LiMgCuAl in F-43m, (100) surface by DFT (r2SCAN) -> surface energy 0.9 J/m2
trigonal Sr2Ag6In in P-3m1, no. 164 by DFT (PBEsol) -> density 7.75 g/cm³, energy above competing phases 40 meV/atom, states at Fermi level 0.46 per eV per atom
hexagonal CaMg4Zn in P6_3/mmc, no. 194 by DFT (r2SCAN) -> net moment 0.0 μB/atom
tetragonal RhCu2Zn5 in P4/mmm, no. 123 by r²SCAN+rVV10 -> net moment 0.0 μB/atom
monoclinic CsAsSe2 in P2_1/c, no. 14, (010)-oriented surface by DFT (r2SCAN) -> surface energy 0.1 J/m2
rhombohedral CdGa2SnO6 in R3, no. 146 by an optimally tuned hybrid (PBE-based) -> tuned share of exact exchange at short range 23.5 %, spread of the Wannier function that it's tuned on 1.00 Å²
orthorhombic PbZrO3 in Amm2, no. 38, (122)-oriented surface by r²SCAN+rVV10 -> surface energy 1.3 J/m2
cubic FeGa4 in Im-3m, no. 229, (110)-oriented surface by DFT (r2SCAN) -> surface energy 1.1 J/m2
calcite-type ScBO3 in R-3c, no. 167, start: r²SCAN by G₀W₀@r²SCAN -> least direct gap by G0W0 from r2SCAN 7.60 eV, excess of the least direct gap over the band gap by G0W0 from r2SCAN 0.00 eV
RbCuTe3 in P-1 by r²SCAN+rVV10 -> bulk modulus 23 GPa
rhombohedral Li3Mg5PbBi3 in R3m, no. 160 by hybrid DFT (HSE06) -> computed least direct gap 0.49 eV, computed band gap with spin-orbit coupling 0.00 eV
monoclinic Zr2Se2S in C2/m, no. 12, (10-1)-oriented surface by DFT (r2SCAN) -> surface energy 0.5 J/m2